{"compound": "NbWS2Se2", "space_group": "P-6m2", "system": "+3% biaxial strain in the (0001) plane", "method": "GFN1-xTB (tight binding)", "density of states within about 0.2 eV of the Fermi energy [states/eV per atom]": 0.801, "strain energy E_s [meV atom⁻¹]": 13.05, "⟨σ_∥⟩ (tension positive) [GPa]": 4.025}
{"compound": "hcp Cd", "space_group": "P6₃/mmc", "method": "WC", "density of states within about 0.2 eV of the Fermi energy [states/eV per atom]": 0.215, "mean Fermi velocity ⟨v_F⟩ [10⁵ m/s]": 13.98, "direction-averaged Drude plasma frequency [eV]": 8.036, "ħω_p,ab [eV]": 7.698, "intraband plasma frequency ω_p (E ∥ c) [eV]": 8.672, "direction-averaged resistivity scaling figure of merit (ρ_0λ) [10⁻¹⁶ Ω m²]": 12.00}
{"compound": "Fe₃PdN", "space_group": "Pm-3m", "method": "PBE", "total magnetic moment per atom [Bohr magnetons per atom]": 1.7}
{"compound": "Al₂NP", "space_group": "P3m1", "method": "PBEsol", "remark": "doubtful: it includes the strain energy of another functional's geometry", "formation energy from the elements [eV/atom]": -0.8}
{"compound": "Ga₂CO", "space_group": "R3m", "method": "PBE", "remark": "without LO-TO splitting", "highest-frequency Γ mode without LO–TO splitting [cm-1]": 645}
{"compound": "Ti2GaB", "space_group": "P63/mmc", "method": "PBE", "cell volume per atom [Å³/atom]": 15}
{"compound": "Hg₄SSeTe₂", "space_group": "P3m1", "system": "+2.4% uniaxial strain parallel to [0001]", "method": "r2SCAN", "strain energy E_s [meV atom⁻¹]": 3.282, "uniaxial stress (tension positive) [GPa]": 1.412}
{"compound": "NiSiN₂", "space_group": "P3m1", "method": "PBEsol", "cell volume per atom [Å³/atom]": 10}
{"compound": "In₃Al₂As₅", "space_group": "R3m", "system": "+2% isotropic strain within the (0001) plane", "method": "PET-OMAD-S+D3(BJ) (machine-learned potential)", "cell volume per atom [Å³/atom]": 26}
{"compound": "In₄Se₃S", "space_group": "P3m1", "system": "-0.5% uniaxial strain parallel to [1-100]", "method": "PBE+D3(BJ)", "hole eff. mass (directional harmonic avg.) [m₀]": 0.144, "strain energy E_s [meV atom⁻¹]": 0.179, "uniaxial stress (tension positive) [GPa]": -0.286}
{"compound": "InGaAsSb", "space_group": "Pmm2", "method": "PBE", "cell volume per atom [Å³/atom]": 30}
{"compound": "SiGeO4", "space_group": "P21", "system": "+3% biaxial strain in the (001) plane", "method": "PW91", "remark": "doubtful", "hole eff. mass (directional harmonic avg.) [m₀]": 2.774}